Computed values

formula; symmetry; case; method; remark; change in rigid work of separation per O atom relative to the pure crystal [eV]; maximum traction under rigid separation (estimated at the r2SCAN peak-traction opening) [GPa]; relative change in maximum cleavage stress with respect to the pristine crystal, estimated at the separation where the r²SCAN traction peaks [%]
Ru; No. 194; (0001) cleavage through a layer of interstitial O, 3.95 O per nm² or 1 per 4 primitive cells of the plane, neutral cell, cut between atomic planes 2.13 Å apart; PBEsol on rescaled r2SCAN geometries; not checked against measurements; -2.80; 37.5; -11.0
Cu; No. 225; (111) cleavage through a layer of interstitial O, 4.52 O per nm² or 1 per 4 primitive cells of the plane, neutral cell, cut between atomic planes 2.06 Å apart; PBEsol on rescaled r2SCAN geometries; not checked against measurements; -1.52; 16.8; -29.3